First-principles data

According to PBEsol+DMFT, RuTa₂N (space group No. 187) has a largest lasting moment of a d shell in the paramagnet of 0.126 μB, a largest instantaneous moment of a d shell of 1.550 μB and a mass enhancement of the quasiparticles of 1.059.

At the PBEsol level, NbLa₂LiO₆ (space group No. 146) shows a calculated band gap of 3.58 eV.